At the vdW-DF2 level, O2 adsorbed on TiN(111), with a full layer of O in the places of the next N, and H on one O in three (coverage 1.08 per nm², intact) (remark: an idealized termination; at best metastable, as a reacted form is lower in r2SCAN+rVV10; a bond of the surface opens) shows a shortest bond from adsorbate O to surface Ti of 1.85 Å.